Simulation summary

intermetallic Ti2CuIn (P4/mmm) by r²SCAN → mean interband ε2 from 800 to 2500 nm 29
C12H7F4I2NO (P-1) by r2SCAN+rVV10 → mean Bader charge (C) 0.25 e, mean Bader charge (H) 0.09 e, mean Bader charge (O) -0.66 e, mean Bader charge (N) -0.74 e, mean Bader charge (I) 0.26 e, mean Bader charge (F) -0.68 e
intermetallic BaPt5Sn3 (Cmcm) by r²SCAN → states at the Fermi level 0.37 per eV per atom
K3Np2PuS6 (C2/m) by r2SCAN+rVV10 → electrons per atom (filled shells, K 3p) 6.0, band centre from the valence band top (filled shells, K 3p) -14.42 eV, electrons per atom (filled shells, Np 6d) 1.9, electrons per atom (filled shells, Np 5f) 4.1, band centre from the valence band top (filled shells, Np 5f) -0.65 eV, electrons per atom (filled shells, Pu 6d) 2.0
Ra2MgSb2 (radium magnesium antimonide) (Ibam) by r2SCAN+rVV10 → formation energy -1.1 eV per atom
Zr5Sn3Te (zirconium tin telluride) (P63/mcm) by r²SCAN → wavelength (dip in reflectance) 540 nm, reflectance (dip in reflectance) 42 %
Ca2Cu3AgSb4 (calcium copper silver antimonide) (P-4m2) by r²SCAN → electrons per atom (filled shells, Cu 3d) 9.8, band centre from the Fermi level (filled shells, Cu 3d) -3.25 eV, electrons per atom (filled shells, Ag 4d) 9.8, band centre from the Fermi level (filled shells, Ag 4d) -5.26 eV, electrons per atom (filled shells, Sb 5s) 1.8, band centre from the Fermi level (filled shells, Sb 5s) -9.67 eV
intermetallic La3NiSn7 (Amm2) by r²SCAN → electrons per atom (filled shells, Sn 5s) 1.4, band centre from the Fermi level (filled shells, Sn 5s) -7.21 eV, electrons per atom (filled shells, Sn 5p) 2.5, band centre from the Fermi level (filled shells, Sn 5p) -2.54 eV